First-principles data

With r²SCAN, we obtain for LaPd2Al2 (I4/mmm) a formation energy of -0.9 eV/atom. Calculations on lithium beryllium silicate (Li2BeSiO4) (I-4, tetragonal) with r²SCAN yield a theoretical band gap of 7.1 eV. Calculations on NaNiMnF6 (P1, triclinic) with r2SCAN+U yield a density of 3.68 g/cm³ and an energy above competing phases of 61 meV/atom. Calculations on Rb2NaHoF6 (I4/m, tetragonal) with HSE06 yield a volume of 18 Å³/atom. With r²SCAN, we obtain for Os3Al2 (I4/mmm, tetragonal) a density of 15.28 g/cm³, an energy above competing phases of 65 meV/atom, a cohesive energy of 6.62 eV/atom and a states at Fermi level of 0.58 per eV per atom. With BEEF-vdW, we obtain for cerium disilicide (CeSi2) (P6/mmm, hexagonal) a theoretical band gap of 0.0 eV. Measurements on CeSi2 (ThSi2 type, I41/amd) find a band gap of 0 eV (a metal, no gap). With r²SCAN, we obtain for CaBe2B2O6 (P1, triclinic) a theoretical least direct gap of 7.06 eV. With GGA-PBE, we obtain for Na3CrO3N (Pmn21) a density of 2.47 g/cm³, an energy above competing phases of -29 meV/atom and a cohesive energy of 4.26 eV/atom.